First-principles data

monoclinic Cu₂Zn₃HgB₂Se₈ [No. 5] was studied in hybrid DFT (HSE06) (remark: doubtful: it includes the strain energy of another functional's geometry), where its energy of mixing from CuHg2BSe4 and CuZn2BSe4 in the I-4 structure equals -1.482 meV/atom.